Simulation summary

K2LiRhH6 [Fm-3m, cubic]; HSE06; calculated electronic band gap: 4.00 eV
Pd2AgGa(110) surface [P4/mmm, tetragonal], 6.2 Å film; HSE12s; calculated electronic band gap: 0.00 eV
PtPdTe2Se2(010) surface [Pc, monoclinic], 6.5 Å film; PBEsol; calculated electronic band gap: 0.30 eV
ordered In0.5Ga1.5NAs [Cm, monoclinic]; HSE03; calculated electronic band gap: 0.00 eV
Pt3AuZn4(110) surface [P4/mmm, tetragonal], 8.1 Å film; HISS; calculated electronic band gap: 0.00 eV
Cs2Zn2STe2 [C2/m], (110) surface, 8.2 Å film; r2SCAN; calculated electronic band gap: 2.67 eV
V5Mo4(110) surface [I4/mmm, tetragonal], 12.9 Å film; r2SCAN+D3(BJ)-ATM; calculated electronic band gap: 0.00 eV
MgRuO4 [P2/c], (001) surface, 10.1 Å film; HSE03 (remark: doubtful); calculated electronic band gap: 0.33 eV
Ti2Ga5(100) surface [P4/mbm, tetragonal], 18.1 Å film; r2SCAN+SOC; calculated electronic band gap: 0.00 eV
hcp Ni [P63/mmc], (10-11) surface, 5.6 Å film; PBEsol; calculated electronic band gap: 0.00 eV [experimental value: bulk Ni (phase not stated): band gap = 0 eV (a metal, no gap)]
CaAg2Al2 [P4/nmm, tetragonal]; HISS; calculated electronic band gap: 0.00 eV
NbMoSi(001) surface [Pnma, orthorhombic], 12.0 Å film; HSE12s; calculated electronic band gap: 0.00 eV
PtNi3Si4(010) surface [P2_1/m, monoclinic], 3.4 Å film; HSE06; calculated electronic band gap: 0.00 eV
Fe3Al2B2 [Cmmm, orthorhombic]; HSE12; calculated electronic band gap: 0.00 eV
BaWN3(010) surface [C2/m, monoclinic], 7.7 Å film; HSE06; calculated electronic band gap: 1.73 eV
Ba6IrO2(010) surface [C2/m, monoclinic], 4.4 Å film; HSE06; calculated electronic band gap: 0.00 eV